Relaxed structures from a DFT study of Ti(NMe2)4 adsorbed on hydroxylated β-Ga2O3(010), with 5.8 terminal OH and 5.8 bridging OH per nm²

They can include metastable forms and reference structures, such as a clean host or a free molecule. Learned potentials proposed many of the starting structures, and made any amorphous part.

A slab (C8Ga48H56N4O88Ti), relaxed in r2SCAN+rVV10 with the first 64 atoms held:
205
Lattice="11.595 0 0 -2.9132 11.8541 0 0 0 36" pbc="T T F"
H 0.086 2.013 5
H 5.877 2.017 5.003
H 3.481 5.823 5.08
H 9.279 5.826 5.08
H 0.776 6.104 5.14
H 6.575 6.106 5.142
H 3.143 9.469 5.338
H 8.938 9.467 5.337
O 2.661 6.245 5.365
O 8.458 6.245 5.366
O -0.102 5.953 5.536
O 5.697 5.956 5.538
O 2.764 10.25 5.752
O 8.56 10.249 5.751
O -0.211 1.915 5.909
O 5.583 1.913 5.912
H -0.789 7.461 6.334
H 5.008 7.463 6.335
H 4.661 0.448 6.402
H 10.461 0.448 6.402
H -1.98 11.414 6.382
H 3.818 11.414 6.382
H 4.384 3.201 6.571
H 10.173 3.206 6.567
Ga 0.117 4.928 7.009
Ga 5.914 4.929 7.009
Ga 2.827 6.977 6.999
Ga 8.624 6.977 7
O 1.466 0.061 7.066
O 7.263 0.061 7.067
O -1.32 7.886 7.054
O 4.476 7.888 7.054
O 1.3 11.826 7.138
O 7.098 11.827 7.137
O 1.547 3.789 7.156
O 7.344 3.789 7.156
O 4.306 3.982 7.152
O 10.102 3.982 7.155
O 1.374 8.075 7.207
O 7.172 8.075 7.207
Ga 1.709 9.922 7.244
Ga 7.506 9.922 7.244
Ga 1.116 1.959 7.26
Ga 6.912 1.959 7.261
Ga 2.921 4.041 8.534
Ga 8.717 4.042 8.535
Ga 4.236 1.048 8.644
Ga 10.034 1.049 8.644
O 2.686 2.036 8.598
O 8.483 2.036 8.598
O 0.06 5.902 8.586
O 5.857 5.903 8.587
O 2.857 5.961 8.554
O 8.654 5.961 8.554
Ga -0.029 7.827 8.558
Ga 5.768 7.827 8.558
O 0.17 9.835 8.603
O 5.967 9.835 8.604
Ga -1.381 10.825 8.586
Ga 4.416 10.825 8.587
O 2.834 9.941 8.747
O 8.632 9.941 8.747
O 0.025 1.931 8.768
O 5.823 1.93 8.769
O 9.945 3.982 10.048
O -1.29 7.883 10.037
O 4.507 7.873 10.04
O 1.546 3.846 10.141
O 7.332 3.857 10.135
O 4.135 3.985 10.089
Ga -0.027 4.831 10.069
Ga 5.746 4.844 10.082
Ga 2.901 6.992 10.076
Ga 8.697 7.013 10.054
O 1.332 8.004 10.134
O 7.126 8.014 10.133
O 4.282 0.044 10.185
O 10.067 0.056 10.189
Ga 1.331 1.885 10.22
Ga 7.122 1.877 10.219
Ga 1.55 9.986 10.21
Ga 7.343 9.999 10.205
O -1.394 11.823 10.151
O 4.388 11.821 10.154
Ga 8.766 4.059 11.55
O 0.034 5.887 11.577
O 5.824 5.888 11.601
O 2.808 5.96 11.595
O 8.591 5.971 11.571
Ga -0.111 7.802 11.554
Ga 5.679 7.815 11.558
O 0.1 9.787 11.64
O 5.89 9.81 11.628
Ga 4.357 1.058 11.727
Ga 10.148 1.088 11.721
O 0.175 1.932 11.745
O 5.956 1.95 11.742
O 2.785 2.057 11.669
O 8.561 2.081 11.656
Ga 2.994 4.045 11.663
O 2.716 9.913 11.735
O 8.516 9.944 11.726
Ga -1.463 10.81 11.697
Ga 4.316 10.805 11.698
O 10.03 4.05 13.011
O -1.403 7.857 13.005
O 4.39 7.856 13.006
Ga 0.072 4.848 13.089
Ga 5.786 4.886 13.138
Ga 2.812 6.942 13.137
Ga 8.597 7.012 13.072
O 7.046 7.993 13.124
O 10.077 0.046 13.236
Ga 1.462 1.903 13.241
O 1.621 3.899 13.195
O 7.376 3.929 13.234
O 4.196 4.051 13.179
O 1.248 7.926 13.166
Ga 1.454 9.931 13.223
Ga 7.245 9.985 13.198
O -1.41 11.816 13.248
O 1.37 11.849 13.226
O 4.359 11.83 13.238
Ga 7.193 1.895 13.252
Ga 8.947 3.986 14.511
Ga -0.291 7.825 14.517
Ga 5.479 7.92 14.512
O 0.034 2.004 14.588
O 2.819 2.116 14.637
O 8.602 2.138 14.577
O 0.061 5.921 14.611
O 0.05 9.672 14.59
O 5.853 9.746 14.568
O 5.844 1.901 14.662
O 2.95 5.97 14.695
O 6.002 6.035 14.651
O 8.546 5.983 14.664
O 2.758 9.89 14.739
O 8.541 9.876 14.714
Ga 4.23 0.981 14.79
Ga 10.041 1.04 14.799
H 6.979 6.017 14.849
Ga -1.399 10.783 14.782
Ga 4.394 10.839 14.796
Ga 3.103 4.011 14.889
H 5.719 2.736 15.171
H -0.467 5.447 15.305
H 9.125 6.494 15.327
H 0.402 2.285 15.436
H 3.443 6.537 15.36
H 2.213 10.319 15.448
H 8.006 10.286 15.431
H 5.27 4.87 15.701
O 4.823 4.025 15.91
O 10.095 4.182 15.954
O -1.406 7.512 15.989
O 4.435 7.658 16.024
O 10.274 0.035 16.286
H 3.94 8.452 16.255
O 1.496 11.775 16.253
H -1.795 8.308 16.363
O -1.305 11.507 16.432
O 4.558 11.544 16.443
H 7.065 3.749 16.455
H 0.619 11.582 16.624
H 6.648 0.111 16.724
H -2.189 11.746 16.748
H 6.489 11.733 16.69
H 1.669 2.043 16.845
H 0.388 3.321 16.777
N 2.388 4.032 16.799
H 9.671 4.459 16.771
H 0.972 5.634 16.813
H 7.641 2.147 16.927
C 1.376 3.042 17.172
H 2.634 6.113 17.178
C 7.263 3.1 17.314
C 1.897 5.321 17.306
H 6.852 5.519 17.769
H 8.082 3.559 17.897
H 6.191 7.156 17.903
Ti 4.398 3.911 17.968
N 6.088 2.944 18.14
H 3.489 1.271 18.217
H 1.257 3.017 18.26
H 1.674 5.228 18.377
C 6.245 6.174 18.392
N 4.911 5.639 18.578
H 3.967 7.516 18.732
H 6.811 1.151 19.011
C 3.229 1.599 19.227
C 6.477 2.159 19.3
C 4.099 6.59 19.309
H 2.166 1.377 19.39
N 3.533 3.003 19.411
H 6.763 6.299 19.353
H 3.114 6.191 19.541
H 7.322 2.632 19.824
H 3.804 0.977 19.927
H 5.658 2.067 20.006
H 4.585 6.857 20.258
C 3.24 3.447 20.752
H 3.542 4.483 20.896
H 2.167 3.362 20.981
H 3.774 2.835 21.495

A slab (C8Ga48H56N4O88Ti), relaxed in r2SCAN+rVV10 with the first 64 atoms held:
205
Lattice="11.595 0 0 -2.9132 11.8541 0 0 0 36" pbc="T T F"
H 0.086 2.013 5
H 5.877 2.017 5.003
H 3.481 5.823 5.08
H 9.279 5.826 5.08
H 0.776 6.104 5.14
H 6.575 6.106 5.142
H 3.143 9.469 5.338
H 8.938 9.467 5.337
O 2.661 6.245 5.365
O 8.458 6.245 5.366
O -0.102 5.953 5.536
O 5.697 5.956 5.538
O 2.764 10.25 5.752
O 8.56 10.249 5.751
O -0.211 1.915 5.909
O 5.583 1.913 5.912
H -0.789 7.461 6.334
H 5.008 7.463 6.335
H 4.661 0.448 6.402
H 10.461 0.448 6.402
H -1.98 11.414 6.382
H 3.818 11.414 6.382
H 4.384 3.201 6.571
H 10.173 3.206 6.567
Ga 0.117 4.928 7.009
Ga 5.914 4.929 7.009
Ga 2.827 6.977 6.999
Ga 8.624 6.977 7
O 1.466 0.061 7.066
O 7.263 0.061 7.067
O -1.32 7.886 7.054
O 4.476 7.888 7.054
O 1.3 11.826 7.138
O 7.098 11.827 7.137
O 1.547 3.789 7.156
O 7.344 3.789 7.156
O 4.306 3.982 7.152
O 10.102 3.982 7.155
O 1.374 8.075 7.207
O 7.172 8.075 7.207
Ga 1.709 9.922 7.244
Ga 7.506 9.922 7.244
Ga 1.116 1.959 7.26
Ga 6.912 1.959 7.261
Ga 2.921 4.041 8.534
Ga 8.717 4.042 8.535
Ga 4.236 1.048 8.644
Ga 10.034 1.049 8.644
O 2.686 2.036 8.598
O 8.483 2.036 8.598
O 0.06 5.902 8.586
O 5.857 5.903 8.587
O 2.857 5.961 8.554
O 8.654 5.961 8.554
Ga -0.029 7.827 8.558
Ga 5.768 7.827 8.558
O 0.17 9.835 8.603
O 5.967 9.835 8.604
Ga -1.381 10.825 8.586
Ga 4.416 10.825 8.587
O 2.834 9.941 8.747
O 8.632 9.941 8.747
O 0.025 1.931 8.768
O 5.823 1.93 8.769
O 4.153 3.979 10.045
O 9.95 3.977 10.04
O 4.508 7.883 10.04
O 7.337 3.847 10.126
O 1.541 3.851 10.132
Ga -0.037 4.844 10.069
Ga 5.763 4.841 10.069
Ga 2.892 7.013 10.066
Ga 8.709 7.013 10.064
O -1.28 7.887 10.069
O 7.133 8.017 10.141
O 4.266 0.039 10.184
O 10.079 0.044 10.186
Ga 1.33 1.87 10.217
Ga 7.126 1.862 10.213
O 1.328 8.018 10.15
Ga 1.547 9.981 10.217
Ga 7.351 9.991 10.214
O -1.405 11.813 10.159
O 4.398 11.807 10.157
Ga 8.774 4.042 11.547
O 8.568 2.048 11.639
Ga 2.983 4.051 11.554
O 0.053 5.91 11.566
O 5.86 5.908 11.57
O 2.828 5.968 11.584
O 8.632 5.968 11.577
Ga -0.138 7.824 11.649
Ga 5.681 7.819 11.559
Ga 4.341 1.05 11.729
Ga 10.15 1.069 11.724
O 0.17 1.927 11.738
O 5.958 1.906 11.727
O 2.773 2.064 11.657
O 0.087 9.802 11.668
O 5.893 9.799 11.651
Ga -1.478 10.815 11.716
Ga 4.313 10.802 11.71
O 2.699 9.939 11.755
O 8.51 9.93 11.757
O 4.292 4.011 12.992
O 10.09 3.967 12.967
O 4.407 7.853 13.02
O 7.423 3.882 13.124
Ga 0.06 4.901 13.076
Ga 5.887 4.889 13.084
Ga 2.809 6.987 13.112
Ga 8.652 6.974 13.111
O -1.349 7.829 13.15
Ga 1.405 1.912 13.247
Ga 7.2 1.891 13.227
O 1.628 3.925 13.166
O 1.258 7.946 13.209
O 7.078 7.953 13.189
Ga 1.413 9.939 13.246
Ga 7.238 9.965 13.232
O 4.247 0.029 13.259
O 10.075 0.038 13.25
O -1.452 11.843 13.259
O 4.367 11.827 13.255
Ga 3.201 4.003 14.495
Ga 9.008 3.958 14.484
Ga 5.528 7.85 14.523
O 5.817 1.988 14.614
O 8.56 2.148 14.618
O 2.771 2.178 14.627
O 8.567 5.807 14.576
O -0.023 5.89 14.629
O 2.856 5.902 14.644
O 5.876 5.937 14.612
O 0.011 9.698 14.608
O 5.845 9.707 14.582
O 0.02 1.983 14.654
O 2.734 9.924 14.731
Ga 4.209 1.05 14.803
Ga 10.005 1.043 14.805
Ga -0.226 7.815 14.836
O 8.517 9.955 14.802
Ga -1.396 10.833 14.808
Ga 4.395 10.807 14.798
H 5.789 2.751 15.215
H -0.012 2.742 15.262
H -0.487 5.273 15.273
H 5.405 5.461 15.337
H 3.374 6.383 15.338
H 8.992 6.355 15.286
H 2.212 10.35 15.448
H 7.978 10.443 15.481
H 9.072 8.467 15.647
O 10.279 4.037 15.874
O 4.49 4.065 15.881
O 9.651 7.713 15.885
O 4.523 7.558 16.057
O 10.195 0.024 16.285
O 4.468 0.095 16.313
O -1.197 11.642 16.409
H 1.196 5.717 16.491
H 4.221 8.367 16.482
O 4.546 11.496 16.457
H 0.934 0.3 16.648
H 9.987 4.578 16.645
H 6.645 0.086 16.727
H 6.388 11.742 16.655
H 0.674 11.824 16.709
H 4.17 3.97 16.781
H 7.551 6.08 16.848
N 0.44 7.657 16.846
H 2.014 9.08 16.941
H 0.38 9.754 16.987
C 1.314 6.524 17.208
H 2.369 6.823 17.207
H 7.306 8.065 17.186
H 7.756 4.383 17.285
C 1 8.93 17.328
H 7.214 9.808 17.456
C 7.9 5.418 17.638
Ti -1.475 7.46 17.902
C 7.511 8.856 17.909
N 9.298 5.657 17.982
H 1.082 6.128 18.2
N 8.904 8.874 18.309
H 1.056 8.981 18.416
H 7.241 5.549 18.509
H 9.601 3.651 18.573
H -2.633 10.948 18.632
H 6.848 8.685 18.772
C 9.708 4.667 18.977
C -2.409 10.012 19.158
H -0.846 4.815 19.262
H -1.358 10.028 19.446
N -0.584 7.422 19.641
H 1.532 7.524 19.588
H 9.088 4.722 19.882
H 8.572 9.989 20.071
H 8.992 7.25 20.286
C 0.707 7.455 20.289
C -1.593 7.323 20.695
H 0.864 6.55 20.896
H 0.78 8.311 20.978
H -1.415 6.438 21.319
H -1.559 8.202 21.354

A slab (C8Ga48H56N4O88Ti), relaxed in r2SCAN+rVV10 with the first 64 atoms held:
205
Lattice="11.595 0 0 -2.9132 11.8541 0 0 0 36" pbc="T T F"
H 0.086 2.013 5
H 5.877 2.017 5.003
H 3.481 5.823 5.08
H 9.279 5.826 5.08
H 0.776 6.104 5.14
H 6.575 6.106 5.142
H 3.143 9.469 5.338
H 8.938 9.467 5.337
O 2.661 6.245 5.365
O 8.458 6.245 5.366
O -0.102 5.953 5.536
O 5.697 5.956 5.538
O 2.764 10.25 5.752
O 8.56 10.249 5.751
O -0.211 1.915 5.909
O 5.583 1.913 5.912
H -0.789 7.461 6.334
H 5.008 7.463 6.335
H 4.661 0.448 6.402
H 10.461 0.448 6.402
H -1.98 11.414 6.382
H 3.818 11.414 6.382
H 4.384 3.201 6.571
H 10.173 3.206 6.567
Ga 0.117 4.928 7.009
Ga 5.914 4.929 7.009
Ga 2.827 6.977 6.999
Ga 8.624 6.977 7
O 1.466 0.061 7.066
O 7.263 0.061 7.067
O -1.32 7.886 7.054
O 4.476 7.888 7.054
O 1.3 11.826 7.138
O 7.098 11.827 7.137
O 1.547 3.789 7.156
O 7.344 3.789 7.156
O 4.306 3.982 7.152
O 10.102 3.982 7.155
O 1.374 8.075 7.207
O 7.172 8.075 7.207
Ga 1.709 9.922 7.244
Ga 7.506 9.922 7.244
Ga 1.116 1.959 7.26
Ga 6.912 1.959 7.261
Ga 2.921 4.041 8.534
Ga 8.717 4.042 8.535
Ga 4.236 1.048 8.644
Ga 10.034 1.049 8.644
O 2.686 2.036 8.598
O 8.483 2.036 8.598
O 0.06 5.902 8.586
O 5.857 5.903 8.587
O 2.857 5.961 8.554
O 8.654 5.961 8.554
Ga -0.029 7.827 8.558
Ga 5.768 7.827 8.558
O 0.17 9.835 8.603
O 5.967 9.835 8.604
Ga -1.381 10.825 8.586
Ga 4.416 10.825 8.587
O 2.834 9.941 8.747
O 8.632 9.941 8.747
O 0.025 1.931 8.768
O 5.823 1.93 8.769
O 4.15 3.977 10.045
O 9.949 3.977 10.047
O -1.291 7.882 10.042
O 4.498 7.882 10.043
O 1.543 3.847 10.123
O 7.337 3.849 10.136
Ga -0.032 4.835 10.066
Ga 5.758 4.84 10.069
Ga 2.894 6.991 10.091
Ga 8.695 7.007 10.069
O 1.331 8.013 10.141
O 7.125 8.015 10.144
O 4.279 0.045 10.186
O 10.069 0.043 10.186
Ga 1.333 1.868 10.218
Ga 7.128 1.87 10.218
Ga 1.553 9.991 10.211
Ga 7.348 9.988 10.21
O -1.401 11.81 10.157
O 4.401 11.816 10.155
O 2.777 2.048 11.644
Ga 2.981 4.043 11.564
Ga 8.785 4.042 11.559
O 0.045 5.901 11.567
O 5.845 5.911 11.568
O 2.829 5.96 11.609
O 8.612 5.959 11.585
Ga -0.111 7.814 11.563
Ga 5.644 7.822 11.572
Ga 4.355 1.063 11.732
Ga 10.152 1.066 11.724
O 0.173 1.913 11.737
O 5.976 1.913 11.741
O 8.576 2.064 11.661
O 0.096 9.796 11.655
O 5.887 9.795 11.653
O 2.711 9.946 11.743
O 8.509 9.942 11.747
Ga -1.471 10.816 11.715
Ga 4.321 10.817 11.709
O 4.306 3.958 12.981
O 10.084 4.018 13.009
O -1.405 7.845 13.018
O 1.621 3.883 13.116
Ga 0.092 4.886 13.083
Ga 5.863 4.882 13.073
Ga 8.61 6.955 13.124
O 4.374 7.843 13.07
Ga 1.428 1.908 13.248
O 7.431 3.916 13.177
Ga 2.808 6.871 13.232
O 1.262 7.929 13.183
O 7.056 7.943 13.169
Ga 1.449 9.951 13.224
Ga 7.249 9.969 13.223
O 4.259 0.034 13.254
O 10.073 0.039 13.251
Ga 7.204 1.901 13.258
O -1.435 11.832 13.269
O 4.379 11.834 13.259
Ga 3.228 4.042 14.523
Ga 8.991 4.001 14.512
Ga -0.274 7.839 14.516
Ga 5.56 7.828 14.505
O 0.039 1.974 14.65
O 2.792 2.197 14.633
O 8.58 2.167 14.639
O 0.094 5.931 14.623
O 5.879 5.946 14.605
O 0.048 9.691 14.591
O 5.849 9.703 14.564
O 5.851 1.933 14.663
O 2.912 5.842 14.715
O 8.647 5.905 14.678
O 2.738 9.925 14.727
O 8.542 9.895 14.746
Ga 4.212 1.046 14.813
Ga 10.021 1.044 14.804
Ga -1.392 10.8 14.805
Ga 4.397 10.798 14.786
H -0.004 2.748 15.236
H 5.748 2.742 15.213
H -0.392 5.45 15.334
H 5.365 5.401 15.255
H 9.207 6.406 15.343
H 2.209 10.375 15.433
H 8.008 10.325 15.454
O 4.643 3.951 15.816
O 10.288 4.061 15.896
O -1.349 7.538 16.023
H 2.185 8.26 16.149
O 10.203 0.029 16.291
H 3.065 6.365 16.349
H -1.794 8.336 16.328
O 1.513 11.844 16.273
O 5.041 7.872 16.355
O 4.569 11.406 16.483
O -1.25 11.502 16.458
H 5.238 8.79 16.593
H 6.394 11.731 16.648
H 0.857 0.113 16.716
H 4.566 4.354 16.691
H 0.633 11.683 16.659
H 9.956 3.985 16.794
H 7.169 5.999 16.776
H 3.759 11.848 16.771
H 7.061 4.26 17.028
C 2 7.859 17.144
H 1.204 5.293 17.186
N 2.829 6.641 17.326
H 0.935 7.633 17.251
C 7.007 5.236 17.536
H 7.522 7.95 17.497
H 7.242 9.7 17.58
C 2.056 5.5 17.843
H 2.692 4.613 17.877
H 2.26 8.644 17.859
N 5.716 5.393 18.183
C 7.248 8.768 18.166
H 7.83 5.282 18.266
Ti 4.792 7.08 18.28
H 5.445 3.332 18.537
H 1.69 5.693 18.848
N 5.97 8.525 18.812
H 8.048 8.867 18.913
C 5.463 4.282 19.089
H 5.569 10.575 19.116
H 4.505 4.405 19.594
H 1.854 7.687 19.677
C 5.637 9.635 19.683
H 6.249 4.199 19.853
N 3.843 7.053 19.955
H 4.678 9.468 20.173
C 2.556 7.449 20.471
H 6.406 9.776 20.457
H 5.754 6.537 20.699
H 2.113 6.656 21.091
C 4.755 6.788 21.059
H 2.646 8.338 21.114
H 4.391 5.95 21.67
H 4.852 7.664 21.716

A slab (C8Ga48H56N4O88Ti), relaxed in r2SCAN+rVV10 with the first 64 atoms held:
205
Lattice="11.595 0 0 -2.9132 11.8541 0 0 0 36" pbc="T T F"
H 0.086 2.013 5
H 5.877 2.017 5.003
H 3.481 5.823 5.08
H 9.279 5.826 5.08
H 0.776 6.104 5.14
H 6.575 6.106 5.142
H 3.143 9.469 5.338
H 8.938 9.467 5.337
O 2.661 6.245 5.365
O 8.458 6.245 5.366
O -0.102 5.953 5.536
O 5.697 5.956 5.538
O 2.764 10.25 5.752
O 8.56 10.249 5.751
O -0.211 1.915 5.909
O 5.583 1.913 5.912
H -0.789 7.461 6.334
H 5.008 7.463 6.335
H 4.661 0.448 6.402
H 10.461 0.448 6.402
H -1.98 11.414 6.382
H 3.818 11.414 6.382
H 4.384 3.201 6.571
H 10.173 3.206 6.567
Ga 0.117 4.928 7.009
Ga 5.914 4.929 7.009
Ga 2.827 6.977 6.999
Ga 8.624 6.977 7
O 1.466 0.061 7.066
O 7.263 0.061 7.067
O -1.32 7.886 7.054
O 4.476 7.888 7.054
O 1.3 11.826 7.138
O 7.098 11.827 7.137
O 1.547 3.789 7.156
O 7.344 3.789 7.156
O 4.306 3.982 7.152
O 10.102 3.982 7.155
O 1.374 8.075 7.207
O 7.172 8.075 7.207
Ga 1.709 9.922 7.244
Ga 7.506 9.922 7.244
Ga 1.116 1.959 7.26
Ga 6.912 1.959 7.261
Ga 2.921 4.041 8.534
Ga 8.717 4.042 8.535
Ga 4.236 1.048 8.644
Ga 10.034 1.049 8.644
O 2.686 2.036 8.598
O 8.483 2.036 8.598
O 0.06 5.902 8.586
O 5.857 5.903 8.587
O 2.857 5.961 8.554
O 8.654 5.961 8.554
Ga -0.029 7.827 8.558
Ga 5.768 7.827 8.558
O 0.17 9.835 8.603
O 5.967 9.835 8.604
Ga -1.381 10.825 8.586
Ga 4.416 10.825 8.587
O 2.834 9.941 8.747
O 8.632 9.941 8.747
O 0.025 1.931 8.768
O 5.823 1.93 8.769
O 4.15 3.978 10.049
O 9.947 3.978 10.044
O -1.294 7.882 10.04
O 4.504 7.878 10.041
O 1.541 3.846 10.135
O 7.337 3.847 10.133
Ga -0.036 4.837 10.067
Ga 5.761 4.839 10.07
Ga 2.896 7.001 10.074
Ga 8.695 7.003 10.073
O 1.33 8.015 10.14
O 7.127 8.013 10.139
O 4.275 0.048 10.189
O 10.073 0.046 10.186
Ga 1.33 1.869 10.222
Ga 7.127 1.867 10.22
Ga 1.55 9.992 10.213
Ga 7.348 9.991 10.212
O -1.401 11.814 10.158
O 4.395 11.812 10.159
Ga 2.985 4.039 11.566
Ga 8.779 4.042 11.558
O 0.05 5.904 11.564
O 5.845 5.9 11.573
O 2.815 5.957 11.593
O 8.612 5.961 11.591
Ga -0.128 7.819 11.565
Ga 5.671 7.816 11.565
O 5.888 9.797 11.649
Ga 4.352 1.063 11.733
Ga 10.15 1.064 11.728
O 0.173 1.919 11.746
O 5.969 1.921 11.745
O 2.776 2.059 11.661
O 8.572 2.057 11.654
O 0.09 9.8 11.65
O 2.708 9.938 11.747
O 8.507 9.936 11.745
Ga -1.479 10.814 11.714
Ga 4.32 10.811 11.714
O 4.289 4.008 13.009
O 10.091 4.003 12.982
O -1.414 7.848 13.023
O 4.385 7.845 13.021
Ga 0.081 4.892 13.082
Ga 5.88 4.889 13.092
Ga 2.801 6.956 13.136
Ga 8.599 6.954 13.138
O 10.063 0.023 13.243
O 1.636 3.907 13.175
O 7.437 3.909 13.171
O 1.246 7.943 13.162
O 7.043 7.941 13.164
Ga 1.443 9.954 13.231
Ga 7.241 9.952 13.229
O 4.266 0.027 13.253
Ga 1.403 1.897 13.27
Ga 7.209 1.896 13.257
O -1.438 11.825 13.269
O 4.359 11.825 13.267
Ga 3.204 3.995 14.526
Ga 9.026 3.986 14.513
Ga -0.294 7.84 14.531
Ga 5.501 7.845 14.531
O 2.788 2.159 14.634
O 8.585 2.155 14.62
O 0.104 5.949 14.603
O 5.909 5.95 14.616
O 0.045 9.689 14.59
O 5.839 9.692 14.586
O 0.032 1.958 14.672
O 5.828 1.964 14.652
O 2.864 5.894 14.676
O 8.661 5.885 14.676
O 2.74 9.885 14.743
O 8.537 9.883 14.742
Ga 4.219 1.022 14.816
Ga 10.016 1.02 14.803
Ga -1.404 10.789 14.805
Ga 4.391 10.795 14.807
H -0.123 2.79 15.181
H 5.745 2.757 15.215
H -0.362 5.429 15.31
H 5.457 5.463 15.346
H 3.397 6.399 15.36
H 9.197 6.381 15.36
H 2.206 10.3 15.462
H 8.002 10.303 15.458
O 10.38 4.029 15.802
O 4.544 4.039 15.867
O -1.331 7.522 16.042
O 4.449 7.523 16.03
O 4.433 0.004 16.294
O 7.286 11.832 16.27
H 1.406 4.346 16.436
H -1.741 8.309 16.414
H 4.046 8.309 16.411
O -1.244 11.509 16.449
O 4.544 11.511 16.453
H 6.396 11.667 16.634
H 0.874 0.141 16.695
H 6.638 0.089 16.726
H 0.639 11.689 16.673
H 10.133 3.901 16.761
H 4.235 3.955 16.773
H 7.912 2.97 17.215
H 2.347 2.213 17.273
H 8.379 5.356 17.447
C 1.343 4.664 17.492
H 0.528 5.393 17.548
H 2.28 5.194 17.733
H 8.83 1.802 18.156
C 8.421 2.812 18.18
H 11.01 1.036 18.295
C 2.209 2.589 18.298
N 1.125 3.544 18.371
N 9.463 3.804 18.399
C 8.894 5.145 18.397
H 9.671 5.902 18.518
H 3.16 3.047 18.621
H 2.023 1.735 18.949
H 7.649 2.852 18.963
H 8.151 5.274 19.198
C 11.017 0.66 19.326
H 10.11 0.051 19.44
Ti -0.474 3.428 19.418
H -2.621 11.849 19.422
N 11.063 1.749 20.279
H 1.568 5.582 20.358
N -0.313 4.768 20.743
H 0.354 6.762 20.896
C 0.72 5.733 21.026
H 9.36 4.164 21.344
H 9.665 5.901 21.508
C 10.124 4.907 21.602
C 11.09 1.316 21.653
H 0.374 0.686 21.854
H 10.2 0.721 21.904
H 1.078 5.644 22.061
H -0.465 2.176 22.321
H 10.386 4.758 22.659

A slab (Ga48H32O88), relaxed in r2SCAN+rVV10 with the first 64 atoms held:
168
Lattice="11.595 0 0 -2.9132 11.8541 0 0 0 29" pbc="T T F"
H 0.086 2.013 5
H 5.877 2.017 5.003
H 3.481 5.823 5.08
H 9.279 5.826 5.08
H 0.776 6.104 5.14
H 6.575 6.106 5.142
H 3.143 9.469 5.338
H 8.938 9.467 5.337
O 2.661 6.245 5.365
O 8.458 6.245 5.366
O -0.102 5.953 5.536
O 5.697 5.956 5.538
O 2.764 10.25 5.752
O 8.56 10.249 5.751
O -0.211 1.915 5.909
O 5.583 1.913 5.912
H -0.789 7.461 6.334
H 5.008 7.463 6.335
H 4.661 0.448 6.402
H 10.461 0.448 6.402
H -1.98 11.414 6.382
H 3.818 11.414 6.382
H 4.384 3.201 6.571
H 10.173 3.206 6.567
Ga 0.117 4.928 7.009
Ga 5.914 4.929 7.009
Ga 2.827 6.977 6.999
Ga 8.624 6.977 7
O 1.466 0.061 7.066
O 7.263 0.061 7.067
O -1.32 7.886 7.054
O 4.476 7.888 7.054
O 1.3 11.826 7.138
O 7.098 11.827 7.137
O 1.547 3.789 7.156
O 7.344 3.789 7.156
O 4.306 3.982 7.152
O 10.102 3.982 7.155
O 1.374 8.075 7.207
O 7.172 8.075 7.207
Ga 1.709 9.922 7.244
Ga 7.506 9.922 7.244
Ga 1.116 1.959 7.26
Ga 6.912 1.959 7.261
Ga 2.921 4.041 8.534
Ga 8.717 4.042 8.535
Ga 4.236 1.048 8.644
Ga 10.034 1.049 8.644
O 2.686 2.036 8.598
O 8.483 2.036 8.598
O 0.06 5.902 8.586
O 5.857 5.903 8.587
O 2.857 5.961 8.554
O 8.654 5.961 8.554
Ga -0.029 7.827 8.558
Ga 5.768 7.827 8.558
O 0.17 9.835 8.603
O 5.967 9.835 8.604
Ga -1.381 10.825 8.586
Ga 4.416 10.825 8.587
O 2.834 9.941 8.747
O 8.632 9.941 8.747
O 0.025 1.931 8.768
O 5.823 1.93 8.769
O 4.147 3.98 10.048
O -1.288 7.876 10.043
O 4.508 7.884 10.04
O 1.54 3.847 10.13
O 7.337 3.85 10.138
O 9.946 3.983 10.053
Ga -0.034 4.842 10.075
Ga 5.758 4.84 10.073
Ga 2.903 7.004 10.07
Ga 8.696 7.008 10.062
O 1.333 8.01 10.139
O 7.129 8.018 10.136
O 4.279 0.046 10.19
O 10.07 0.052 10.19
Ga 1.328 1.87 10.215
Ga 7.124 1.873 10.226
Ga 1.553 9.99 10.217
Ga 7.343 9.996 10.21
O -1.401 11.814 10.154
O 4.392 11.818 10.158
O 2.778 2.053 11.649
Ga 2.978 4.046 11.565
Ga 8.78 4.046 11.568
O 0.049 5.889 11.589
O 5.845 5.904 11.573
O 2.813 5.963 11.585
O 8.606 5.963 11.58
Ga -0.112 7.806 11.564
Ga 5.676 7.823 11.564
O 0.099 9.787 11.649
O 5.882 9.811 11.645
Ga 4.356 1.056 11.739
Ga 10.143 1.071 11.732
O 0.166 1.933 11.743
O 5.967 1.927 11.75
O 8.569 2.073 11.664
O 8.504 9.944 11.739
Ga -1.47 10.798 11.7
Ga 4.314 10.821 11.716
O 2.71 9.932 11.753
O 4.285 4.016 12.998
O 10.069 4.035 13.025
O -1.405 7.843 13.013
O 4.383 7.821 13.018
Ga 0.09 4.869 13.114
Ga 5.856 4.902 13.104
Ga 2.796 6.934 13.141
Ga 8.594 6.996 13.09
O 7.046 7.983 13.135
Ga 1.434 1.884 13.223
O 1.655 3.912 13.156
O 7.419 3.922 13.207
O 1.247 7.931 13.179
Ga 1.448 9.95 13.246
Ga 7.237 9.976 13.225
O -1.422 11.81 13.243
O 4.268 0.021 13.257
O 10.073 0.05 13.261
Ga 7.191 1.904 13.28
O 4.358 11.838 13.264
Ga 3.229 3.976 14.548
Ga 8.997 3.992 14.538
Ga -0.303 7.828 14.533
Ga 5.468 7.878 14.53
O 0.052 2.023 14.63
O 2.772 2.139 14.611
O 8.597 2.157 14.62
O 0.082 5.928 14.643
O 5.972 5.985 14.631
O 0.034 9.674 14.596
O 5.832 9.71 14.579
O 5.811 1.963 14.669
O 2.89 5.878 14.68
O 8.555 5.953 14.675
O 8.533 9.886 14.74
Ga 4.206 1.012 14.831
Ga 10.041 1.056 14.826
O 2.744 9.904 14.759
Ga -1.406 10.796 14.794
Ga 4.391 10.825 14.816
H 6.924 5.948 14.894
H 5.659 2.772 15.215
H 9.133 6.476 15.336
H -0.409 5.438 15.354
H 3.41 6.404 15.362
H 8.001 10.325 15.447
H 0.518 2.11 15.472
H 2.203 10.334 15.471
O 4.426 3.84 15.95
O 10.149 4.167 15.98
O -1.443 7.512 15.98
O 4.42 7.532 16.016
H 4.758 4.699 16.233
O 10.286 0.012 16.281
H -1.869 8.3 16.33
O 1.495 11.789 16.264
H 3.977 8.305 16.381
O -1.31 11.635 16.384
O 4.615 11.567 16.435
H 6.748 0.2 16.726
H 0.636 11.67 16.7
H 6.497 11.722 16.687
H -2.194 11.793 16.744
H 9.745 4.441 16.808
